compound  symmetry  theory  remark  net magnetization [Bohr magnetons per atom]
Mn-Fe-Co compound MnFeCo6  P4/mmm, #123  r2SCAN meta-GGA  -  2.22
erbium vanadium oxide (Er2VO5)  Pnma, #62  r2SCAN+U  4f moments left out  0.00
W3FeB3  Cmcm  r2SCAN meta-GGA  -  0.22
InMgPbNaSe4  Imma, #74  r2SCANh  -  0.00
KAg2SbS4  I-42m  r2SCAN meta-GGA  -  0.00
bismuth selenide (BiSe)  R-3m, #166  HSE06+D3  -  0.00
tantalum tungsten silicide (TaW2Si6)  C222, #21  r2SCAN meta-GGA  -  0.00
Bi3SbSe3  P21/m  r2SCAN+rVV10  -  0.00
Fe3Ni  P4/mmm  r2SCAN meta-GGA  -  2.26
UTaC2  R-3m  r2SCAN meta-GGA  -  0.00
TaCr2Y4SbO14  C2/m, #12  r2SCAN+U  the magnetic order is undecided  0.27
monoclinic HfO2  P21/c, #14  PBE0  -  0.00
In3O3F2  C2/m, #12  HSE06 hybrid DFT  -  0.00
Ba2Pd  I41/amd  r2SCAN meta-GGA  -  0.00
beryllium hydride (BeH2)  Cmce, #64  r2SCAN meta-GGA  -  0.00
magnesium cadmium vanadium oxide (Mg2CdV2O8)  P21/c, #14  r2SCAN meta-GGA  -  0.00